First-principles data

| crystal | space group | functional | formation energy per O atom by the RPA [eV] |
|---|---|---|---|
| Ca2Ta2O7 (calcium pyrotantalate) | Fd-3m | derived from the RPA on formation and cohesion (on r²SCAN's orbitals) | -5.12 |